Calculated properties

Mo2VO6 (P4_2/mnm, tetragonal)
functional: DFT-PBEsol
remark: doubtful
elastic stiffness coefficient c44: 134.8 GPa
isotropic Poisson ratio (VRH): 0.298
longitudinal acoustic velocity (polycrystalline average): 8.592 km s⁻¹
polycrystalline transverse sound velocity: 4.609 km s⁻¹
Debye temperature from elastic constants: 701.3 K